When aqueous [Ga(C10H8N2)(H2O)4]³⁺ (octahedral, singlet, ligand bound by 2 ring N; ligand, in any protonation state: 2,2′-bipyridine) is calculated with ωB97M-V/SMD//B3LYP-D4 with no outer waters, the intrinsic atomic orbital charge on Ga is 1.34 e, the intrinsic atomic orbital charge on the 2,2′-bipyridine ligand is 0.66 e, the mean intrinsic atomic orbital charge per water ligand is 0.25 e and the intrinsic atomic orbital charge on the most positive H is 0.456 e.